Zn2Mn2N (P4/mmm, no. 123), lattice fixed to that of Mn2Cu2N by DFT (PBEsol) => density of electronic states g(E) within roughly 0.2 eV on either side of the Fermi level 0.583 states/eV per atom, DOS spin polarization near E_F -13.69 %, maximum site-projected spin moment 3.099 μB, E_MCA (positive: easy axis, negative: easy plane) 0.078 meV/atom, magnetocrystalline anisotropy energy density (positive for an easy axis) 1.123 MJ/m³, orbital magnetic moment of the most magnetic element 0.019 μB
Pd2Rh2SbAs (P4mm, no. 99) by vdW-DF-cx (remark: doubtful: it includes the strain energy of another functional's geometry) => ΔH_f -0.33 eV atom⁻¹
MgNa2SnSe4 (I-4) by HSE06 hybrid DFT (remark: doubtful: it relaxed to a cell whose proportions differ from the given one's by over 8%) => bulk modulus K 25 GPa
Al3TiHf4 (Fmmm, no. 69) by TM => density of electronic states g(E) within roughly 0.2 eV on either side of the Fermi level 1.004 states/eV per atom
Ga2Rh2ZrHfMg2 (Fmm2, no. 42) by r2SCAN meta-GGA (remark: doubtful) => total energy minus that of the P-4m2 configuration in which 100% of pairs are unlike 29.95 meV/atom
Pd4MgO8 (R-3m, no. 166), [11-20]–[1-100] shear strain: +3.6% by PET-OMat-S (machine-learned potential) => strain-induced change in total energy 5.222 meV/atom, shear stress σ_s -1.476 GPa
In4TeSeS2 (P1, no. 1) by PBEsol0 => theoretical smallest direct gap 2.001 eV
Cs4ZnCdSb2H2 (Pm), +1% uniaxial strain along [001] by HSE06 hybrid DFT => maximum distance from Cd to its first-shell neighbors 1.868 Å
Cu4MgCaSr2Sb4 (C2/m, no. 12), under biaxial strain of -1% in the (001) plane by r2SCAN meta-GGA => density of electronic states g(E) within roughly 0.4 eV on either side of the Fermi level 0.087 states/eV per atom, strain-induced change in total energy 1.680 meV/atom, mean in-plane stress σ_∥ (positive = tensile) -1.148 GPa
NbOBr2 (C2) by DD-r²SCANH => theoretical band gap 2.35 eV
AlGaTl3Sb5 (Imm2, no. 44) by LAK => density of electronic states g(E) within roughly 0.2 eV on either side of the Fermi level 0.035 states/eV per atom
IrTiSi (Pnma, no. 62) by DFT (PBEsol) => elastic-constant Debye temperature T_D 447.2 K
Ni3Pd3Sn2 (P21/m) by r2SCAN meta-GGA => distance from tin to the closest atom in its first coordination shell 2.561 Å, maximum distance from Sn to its first-shell neighbors 3.249 Å
HgMg4Se2Te3 (R3m), +1.6% uniaxial strain along [11-20] by AM05 => directional harmonic mean hole mass ⟨1/m_h*⟩⁻¹ 0.275 m_0
Pu2Au2In (P4/mbm) by DFT (PBEsol) (remark: not the ground state) => elastic stiffness c13 77.41 GPa, elastic stiffness c33 102.6 GPa, elastic stiffness c44 45.39 GPa, maximum site-projected spin moment 4.988 μB, isotropic Poisson ratio (VRH) 0.347, longitudinal sound speed in the polycrystalline material 2.939 km s⁻¹
Al2CrNb3C2 (P3m1, no. 156) by DFT (PBEsol) => density of electronic states g(E) within roughly 0.2 eV on either side of the Fermi level 0.437 states/eV per atom